{"compound": "wurtzite AlN", "system": "C_N–O_N pair, charge -1, spin 1/2, about Cs symmetry, nucleus: Al with 4 N at 1.87 to 1.90 Å, 3.13 Å from the atom with the most spin, mean of 2 alike", "method": "r²SCAN on HSE06 geometries", "remark": "this charge is never the stable one; the isotropic part lacks core polarization", "isotropic ²⁷Al hyperfine coupling a [MHz]": 30.1, "axial ²⁷Al hyperfine coupling b (A∥ = a + 2b) [MHz]": 1.25}
{"compound": "theta-Al2O3", "space_group": "C2/m", "system": "Ga on Al's site next to Hf on Al's site, charge 0, spin 1/2, on the Al site with 4 O at a mean 1.77 Å and the Al site with 6 O at a mean 1.93 Å, about C1 symmetry, nucleus: Al with 6 O at 1.83 to 2.00 Å, 3.06 Å from the atom with the most spin", "method": "hybrid DFT (HSE06)", "remark": "this charge is never the stable one; the isotropic part lacks core polarization", "isotropic ²⁷Al hyperfine coupling a [MHz]": 49.3, "axial ²⁷Al hyperfine coupling b (A∥ = a + 2b) [MHz]": 1.51}